First-principles data

compound	space group	system	method	result
Zr2Hf2S5Se3	Pm, monoclinic	+4.5% shear strain between [100] and [010]	rev-vdW-DF2	strain energy 7.566 meV per atom; shear stress 2.308 GPa
Co3MoW2	Pmm2, orthorhombic	+1.2% biaxial strain in the (010) plane	HSE06	strain energy 4.207 meV per atom; direction-averaged in-plane stress σ_ip (positive for tension) 4.047 GPa
vacancy-ordered double perovskite Cs2TeBr6	-	+0.75% uniaxial strain along [001]	PBEsol	strain energy 0.052 meV per atom; longitudinal stress in uniaxial tension (+) or compression (−) 0.095 GPa
Al2In3As2Sb3	R3m, rhombohedral	-2% biaxial strain in the (0001) plane	r²SCAN	strain energy 8.531 meV per atom; direction-averaged in-plane stress σ_ip (positive for tension) -2.300 GPa